Computed values

Crystal	Symmetry	System	Functional	Remark	Result
(010)-oriented monoclinic VNbO5 surface	P21/m	5.5 Å film	r2SCAN+D3(BJ)	-	EA 4.94 eV
tetragonal GaPd5Y	P4/mmm	-	MS-B86bl	-	DOS within ~0.4 eV of EF 0.490 states/eV per atom
monoclinic AlGa3In4P8	Pm	V_In× (site 1 of 4), 32-atom cell	MS-PBEl	doubtful	net magnetic moment of the simulation cell (spin only) 1.012 μ_B
Zr5TiPt4Ni2	Pm	-	MACE-MPA-0 (machine-learned potential)	-	G_VRH 36.98 GPa; Hill-averaged Young's modulus 101.8 GPa; maximum zone-centre phonon frequency ω_max of the modelled cell 201.8 cm-1; ν_VRH 0.377; longitudinal wave velocity of the polycrystalline aggregate 4.181 km/s; vt (polycrystal) 1.858 km/s